Calculated properties

Calculations on an H atom (neighbours Zn at 1.72 Å (which has 5 O), Ga at 1.95 Å (4 O); nearest O at 2.28 and 2.29 Å) with the most spin in its sphere at interstitial H (charge 0; as H on metal; nearest metals Zn at 1.7 Å, Ga at 1.9 Å, Ga at 2.7 Å, Zn at 2.9 Å and Ga at 2.9 Å) in amorphous Ga-Zn oxide (Ga:Zn = 1:2) with DFT-r2SCAN (remark: a learned potential made the glass; the structure isn't a minimum in HSE06; this form is never the stable one in HSE06) yield a ¹H a_iso of 872 MHz, a smallest-magnitude principal value of the ¹H hyperfine tensor of 869 MHz, a principal hyperfine parameter Aii of ¹H (second largest in magnitude) of 873 MHz and a ¹H HFCC (largest-magnitude principal component) of 875 MHz.

With PBE0-D3(BJ)//ωB97X-D3(BJ), we obtain for gaseous SiMe(OEt)2 (name: diethoxo(methyl)silicon) (remark: not checked against measurements) an IP_vert of 7.29 eV, an adiabatic ionization energy of 5.82 eV, an E(neutral) − E(anion) with both at the neutral equilibrium geometry of 0.34 eV, an adiabatic electron affinity Eea of 1.03 eV and a first VDE of the corresponding monoanion of 1.80 eV.

Calculations on Y on Ta's site in B-Ta2O5 (C2/c) with DD-RSH-CAM yield a charge-state transition level (0/−1) referenced to the VBM of 1.61 eV, a charge-state transition level (0/−1) under the CBM of 4.04 eV, a charge-state transition level (−1/−2) referenced to the VBM of 2.08 eV and a charge-state transition level (−1/−2) under the CBM of 3.57 eV.

With DFT-PBEsol, we obtain for fluorine on oxygen's site in a stack of monoclinic HfO2(001) sandwiched between TiN(111) electrodes (N = 6.3×10¹³ cm⁻², 2.2 Å from the electrode's outermost plane at interface 1, site with 2 Hf and 1 Ti bonds) (remark: one site in one model) a number of electrons transferred from the defect to the electrode (Bader) of 0.21 and a Q_Bader(F) of -0.82 e.

With r²SCAN+rVV10 with HSE06 band edges, we obtain for cobalt at the molybdenum position in 3R-MoS2 (optimal growth conditions for doping, Co at -0.9 eV and Mo at -2.31 eV on a chemical-potential scale where the pure elements are 0) (remark: not checked against measurements) a defect formation energy at mid-gap of 2.75 eV.

With rev-vdW-DF2//r²SCAN+rVV10, we obtain for pentakis(dimethylamido)tantalum adsorbed on a full inhibitor layer of acetylacetone (enol) (bound by Hacac → C5H7O2* + ½ H2; 2.5 per nm²) on bare ruthenium(0001) (supercell area of 1.57 nm²) (remark: not checked against measurements) a molecular E_ads, negative for exothermic adsorption of -0.91 eV.

Calculations on polar orthorhombic (Pca21) HfO2 with Gd on 6.25% of the cation sites and Ta on 6.25% of the cation sites (σ = 0, Hf28Gd2Ta2O64 SQS (one configuration), lowest path found for P reversal of 32 f.u., no constraint on the path) with DFT-PBEsol (remark: not checked against measurements) yield a polarization reversal barrier of 55.1 meV per formula unit.

With transition-state theory on r²SCAN+rVV10 (no better than guessing on published processes), we obtain for the initial uptake of Hf(NO3)4 after the inhibitor acetylacetone (enol) (100 Pa; a layer with a one-molecule gap in each cell wherever it stays) on bare W(110) versus amorphous SiO2 with 4.1 OH per nm² (precursor at 10 Pa) (remark: this method missed its lab check on sticking probabilities; first steps on ideal surfaces, not a film's selectivity; one patch of a glass that a learned potential made; the limits are for a further step that takes 1 s or no time; the slab has a lower form; this approach missed its lab check on selectivity; uptake on W(110) may be too high) a log10 uptake-rate ratio, W(110) over SiO2, at 150 °C (lower bound) of 0.0 and an orders of magnitude by which uptake on W(110) is faster than on SiO2 at 150 °C, upper limit of 1.8.

Calculations on the second transition state in the aqueous cleavage of the Si-N bond of Si(NH2)3-NH2 (a cluster model of silicon nitride) by water (3 further explicit waters, in pure water, associative path; at this point: Si-N breaks) with B3LYP-D4/C-PCM yield a silicon–nitrogen separation along the bond to the leaving group of 2.770 Å and an absolute value of the imaginary frequency of 69 cm-1.

With scalar-relativistic LDA, we obtain for the P–Mn pair (neutral atoms, isolated) (lowest-energy state found, separate α and β spatial orbitals) (remark: unlike r2SCAN's) a net number of unpaired electrons at 1.1 Å of 0.00, a net number of unpaired electrons at 1.3 Å of 2, a net number of unpaired electrons at 1.5 Å of 2, a net number of unpaired electrons at 1.6 Å of 2 and a net number of unpaired electrons at 1.8 Å of 2.

With rev-vdW-DF2, we obtain for S on the W sublattice in 2D Janus WSSe (2H, free-standing monolayer) (remark: such values missed their lab check) a charge-state transition level (+1/0) referenced to the VBM of -0.06 eV, a charge-state transition level (+1/0) under the CBM of 1.81 eV, a defect level ε(+1/0) with respect to the vacuum level of -5.70 eV, a charge-state transition level (0/−1) referenced to the VBM of 1.28 eV, a charge-state transition level (0/−1) under the CBM of 0.47 eV and a defect level ε(0/-1) with respect to the vacuum level of -4.36 eV.

Calculations on the ligand redistribution ZrCl4(g) + AlI3(g) → ZrCl3I(g) + AlClI2(g) with ωB97X-D3(BJ) yield a Zr–Cl bond distance (reacting bond, first reactant) of 2.31 Å, a first-reactant Mayer bond order for the Zr–Cl bond that undergoes reaction of 1.12, a Hirshfeld partial charge on the Zr atom of the first reactant of 0.63 e, an internuclear distance of the reacting Al–I bond in the second reactant of 2.43 Å, an Al–I Mayer bond order in the second reactant (reacting bond) of 1.29 and a q(Al) (Hirshfeld, second reactant) of 0.35 e.

Calculations on the reaction MnCl(CO)2(g) → MnCl(CO)(g) + CO(g) with PBE0-D3(BJ)//ωB97X-D3(BJ) (remark: not checked against measurements) yield a bond dissociation energy at 0 K of 0.73 eV.

Calculations on the gas-phase dissociation GaMe3(SMe2) → GaMe3 + Me2S with r²SCAN-D4//ωB97X-D3(BJ) (remark: not checked against measurements) yield a bond dissociation energy at 0 K of 0.60 eV.

With harmonic transition-state theory on RPBE//rev-vdW-DF2, we obtain for SiClF2* -> SiClF* + F* on IrSi(011) with Si termination, in the b < a < c setting a log₁₀ of the forward rate constant kf (s⁻¹) at 200 °C of 8.9, a log₁₀ of the forward rate constant kf (s⁻¹) at 300 °C of 9.5, a log₁₀ of the forward rate constant kf (s⁻¹) at 400 °C of 9.9 and a log10(k_rev/s⁻¹) at 300 °C, per site at unit coverages of 5.1.

With r²SCAN ΔSCF on r²SCAN+rVV10 geometries, we obtain for an F atom (bonded to Hf; one of 4 alike) of intact adsorbed HfF4 on (2×1)-reconstructed Si(100) surface with one Si–OH and one Si–H per dimer, all Si–OH on the same side of the row (θ = 0.85 nm⁻²) (remark: its lab check passed, but had no case like this) an EB(F 1s) (adsorbate-free surface E_vac = 0, calibrated to one experimental line) of 689.41 eV.

With DFT-HSE06, we obtain for N on Ga's site in wurtzite GaN (P63mc) (charge -1, spin 1/2, about Cs symmetry, nucleus: Ga with 4 N at 1.91 to 1.98 Å, 3.0 Å from the atom with the most spin, mean of 2 alike) (remark: the isotropic part lacks core polarization) a ⁶⁹Ga principal hyperfine coupling constant (smallest in magnitude) of 56.4 MHz, a gallium-69 hyperfine parameter along the principal axis of second-strongest coupling of 56.8 MHz and a largest-magnitude principal value of the ⁶⁹Ga hyperfine tensor of 70.8 MHz.

Calculations on the asymmetric 40.5° grain boundary (5 -14 3)/(-5 -13 6) (Σ23) in CsCl-type IrAl with DFT-r2SCAN (remark: not checked against measurements) yield an interfacial energy of the grain boundary of 1.55 J/m^2.

With r²SCAN-D4//ωB97X-D3(BJ), we obtain for the gas-phase dissociative electron attachment e⁻ + InH3(SMe2) → InH2(SMe2)⁻ + H (remark: not checked against measurements) a thermodynamic threshold energy at 0 K of 2.00 eV.

With DFT-HSE06, we obtain for an interstitial O2 molecule in amorphous InGaZnO4 of low density (5.53 g/cm³) (at a site beside a void where it rests at charge 0 as a triplet O2 molecule, with O bonded to no metal, and O bonded to Zn at 2.38 Å, Fermi level at the conduction band minimum, against O2 gas) (remark: a learned potential made the glass; not checked against measurements, and a related check on crystals missed; without dispersion; one site in one model) an E^f (q = 0) of 1.07 eV, an E^f (q = -1) of 0.51 eV and an E^f (q = -2) of 0.34 eV.

Calculations on an interstitial copper atom in corundum (Al2O3) (ground-state configuration in each charge state) with DD-r²SCAN (remark: not checked against measurements) yield a charge-state transition level (+3/+2) referenced to the VBM of 1.63 eV, a pressure coefficient of ε(+3/+2) − EV of -13 meV/GPa and a pressure coefficient of EC − ε(+3/+2) of 63 meV/GPa.

Calculations on an In atom (bonded to 5 O at 2.09 to 2.19 Å) in amorphous phase of In-Ga-Zn-O with 1:3:2 cation stoichiometry (quenched structure 2, no defects) with HSE06 on r²SCAN geometries (remark: such values missed their lab check, which had only other elements; a learned potential made the glass; the sign means little, as η is near 1) yield a ¹¹⁵In NMR quadrupolar coupling parameter C_Q of -98 MHz.

With optB88-vdW//rev-vdW-DF2, we obtain for *SiHF2 → *SiHF + *F on NiSi2(111) (Si-terminated) (remark: not checked against measurements) a reaction energy with each species adsorbed separately of 0.13 eV.

With DFT-r2SCAN, we obtain for missing O atom with 2 H atoms added, near the boundary of amorphous Al2O3 on amorphous SiO2 (1.2 angstroms inside the Al2O3 (amorphous) from interface 1) (remark: one site in one model; this method missed its lab check) a r(O-H) at charge +2 of 1.031 Å, an oxygen–hydrogen harmonic stretching wavenumber, charge state +2 of 2472 cm-1, a harmonic O-D bond-stretching wavenumber, charge state q = +2 of 1800 cm-1 and a ν_anh(O-D), charge +2 of 1450 cm-1.

Calculations on an O atom (bonded to 3 In; 3.27 Å from the defect) at interstitial H (charge -1; as a hydroxyl; nearest metals Zn at 2.4 Å, In at 2.7 Å, In at 2.8 Å, Ga at 2.9 Å and In at 3.1 Å) in amorphous In-Ga-Zn oxide (In:Ga:Zn = 2:2:1) with DFT-r2SCAN (remark: such values missed their lab check; a learned potential made the glass; metals trap two of the electrons, and in HSE06 such forms are almost never as stable as charge +1) yield an oxygen-17 quadrupolar coupling C_Q of 4.20 MHz and an electric field gradient asymmetry parameter of 0.06.

Calculations on the reaction Ru(chd)(CO)3 → Ru(chd)(CO)2* + CO (Ru(chd)(CO)3 = tricarbonyl(1,3-cyclohexadiene)ruthenium) at a full inhibitor layer of butanal (bound by butanal → C4H8O*; 0.9 per nm²) on amorphous Si3N4 with 4.3 NH2 and 4.3 NH per nm² (1.16 nm² cell) with optB88-vdW//r²SCAN+rVV10 (remark: not checked against measurements; its edge-sharing tetrahedra may be unusually reactive; one patch of a glass that a learned potential made; the slab has a lower form) yield a ΔE_rxn (separated reactants → adsorbed products) of -0.05 eV and a reaction energy from the separated reactants to the separated products of 0.23 eV.

With r²SCAN+rVV10, we obtain for the etch step (*Ge)(*GeCl)(*Si)SiCl → the surface without it + SiCl2(g) (SiCl2 leaving, with its neighbour's Cl) on Si0.5Ge0.5(100)(2×1) with one Cl per dimer atom (cell area 1.22 nm²) (remark: not checked against measurements; one random arrangement of the alloy) a reaction energy to separated products at the most favourable site found of 4.48 eV.

Calculations on interstitial H in amorphous In-Ga oxide (In:Ga = 1:2) (180-atom sample no. 1, Fermi level at the conduction band minimum, against ½H2) with DD-PBE0 (remark: a learned potential made the glass; not checked against measurements; includes a lasting rearrangement of the glass) yield a ΔEf of OH adjacent to two trapped electrons at its lowest-energy site (q = -1) of -0.68 eV.

Calculations on the monoclinic β polymorph of Ga2O3 (C2/m) with Ga-site Ge doping (site fraction 8.33%, dopant density 3.2×10²¹/cm³) (periodic supercell, dopant charge state q = 0, site next to 4 O, undoped r2SCAN cell parameters, site point group m, SOC not included) with TASK on r²SCAN geometries (remark: not checked against measurements; another form is close in energy, and other methods may prefer it) yield a number of conduction electrons per impurity atom of 1.

Calculations on the aqueous species SnCl3(OH)3²⁻ (six-coordinate octahedral, total spin 0) with B3LYP-D4/C-PCM with no outer waters yield a harmonic wavenumber of the highest-frequency mode of 3793 cm-1.

Calculations on one impact of a neutral 50 eV Ar atom on pristine (-111) facet of m-HfO2 (perpendicular impact on a slab at 0 K, lateral offsets of 0.80 Å from O lying 1.2 Å below the uppermost host atom and 1.59 Å from Hf lying 1.2 Å below it, depth negative above that atom) with r²SCAN molecular dynamics (remark: one trajectory, not a mean) yield a r(projectile–nearest atom) at t = 25.2 fs of 1.59 Å, a r(projectile–nearest atom) at t = 30.4 fs of 1.83 Å, a r(projectile–nearest atom) at t = 79.3 fs of 2.15 Å, a r(projectile–nearest atom) at t = 173.9 fs of 2.41 Å, a r(projectile–nearest atom) at t = 244.6 fs of 2.18 Å and a r(projectile–nearest atom) at t = 384.7 fs of 2.17 Å.

With ωB97M-V//ωB97X-D3(BJ), we obtain for gaseous Mo(EtCp)(NO) (name: (ethylcyclopentadienyl)(nitrosyl)molybdenum) a r_rms (added-electron orbital, anion at its optimized geometry) of 2.1 Å.